Simulation summary

bond-order (force field) predicts that CdZnTe2 (P3m1) (+0.5% biaxial strain in the (0001) plane) has an elastic strain energy of 0.470 meV per atom and an average in-plane normal stress (+ tensile, − compressive) of 0.461 GPa.
GGA-PBE gives wurtzite magnesium sulphide (P6$_3$mc) (biaxial ε$_∥$ = +0.8%, (0001) plane) an elastic strain energy of 0.721 meV per atom and an average in-plane normal stress (+ tensile, − compressive) of 0.721 GPa.